Computed values

Crystal & Space group & System & Functional & CBM depth below vacuum [eV] \\
\hline
K5Cl3Br2 & C2/m & (100) slab, 19.9 Å thick & HSE06@PBE & 2.2 \\
TiSnS4 (titanium tin sulfide) & Imma & (110) slab, 12.5 Å thick & PBEsol & 5.6 \\
CdBiS2Br & C2/m & (100) slab, 13.2 Å thick & PBE & 4.3 \\
GeSiO4 & C2/m & (100) surface, 13.1 Å film & PBEsol & 6.0 \\